Simulation summary

HSE06 on r2SCAN geometries gives an In atom (neighbours O at 2.09, 2.12, 2.13, 2.16 and 2.26 Å; nearest metal In at 3.16 Å; 4.21 Å from the defect) at an O vacancy (charge +1; the missing O was bonded to 2 Ga and 1 Zn; nearest metals Ga at 1.8 Å, Ga at 1.8 Å, Zn at 2.2 Å, Ga at 3.2 Å and In at 3.4 Å) in low-density a-InGaZnO4 model with ρ = 5.24 g·cm⁻³ (remark: not checked against measurements; a learned potential made the glass; this method's Ga and In couplings were 30 to 70% too small in two measured radicals; the isotropic part lacks core polarization; this form is never the stable one in HSE06) an isotropic part of the ¹¹⁵In hyperfine tensor of 100 MHz, a ¹¹⁵In hyperfine coupling tensor principal component (smallest in magnitude) of 96.0 MHz, a ¹¹⁵In hyperfine interaction along the principal axis of second-strongest coupling of 97.0 MHz and a principal value of A(¹¹⁵In) with the largest magnitude of 108 MHz. r²SCAN gives an In atom (neighbours O at 2.06, 2.10, 2.18, 2.23, 2.32 and 2.33 Å; nearest metal Ga at 2.98 Å; 5.95 Å from the defect) at an O vacancy (charge +1; the missing O was bonded to 4 Ga; nearest metals Ga at 1.9 Å, Ga at 2.3 Å, Ga at 2.3 Å, Ga at 2.4 Å and Ga at 3.2 Å) in In-Ga-O in the amorphous phase (In:Ga at. ratio 1:2) (remark: not checked against measurements; a learned potential made the glass; this method's Ga and In couplings were 30 to 70% too small in two measured radicals; the isotropic part lacks core polarization; this form is never the stable one in HSE06) an isotropic part of the ¹¹⁵In hyperfine tensor of 19.3 MHz, a ¹¹⁵In hyperfine coupling tensor principal component (smallest in magnitude) of 16.5 MHz, a ¹¹⁵In hyperfine interaction along the principal axis of second-strongest coupling of 17.3 MHz and a principal value of A(¹¹⁵In) with the largest magnitude of 24.2 MHz.